DFT results

compound  space group  functional  remark  net spin moment [μB per atom]
Dy4Ni2InGe4  C2/m  DFT-PBE  4f moments left out  0.00